Task: estimate the PBE result for the (100) Nb1 O5 V1 surface (space group Pmn2_1) (7.4 Å thin film).
Answer: electron affinity 4.87 eV